First-principles data

- TaNbP2 (space group C2), C2 ordered phase: HSE03 (remark: doubtful: it includes the strain energy of another functional's geometry) energy measured from that of the Pc ordering with an unlike-pair fraction of 38% -0.168 meV per atom